formula	space group	method	field gradient's asymmetry (N)	quadrupole coupling size (N) [MHz]	highest NQR line (N) [MHz]
Ti$_{2}$CN	R$\bar{3}$m	DFT (r2SCAN)	0.00	0.087	0.065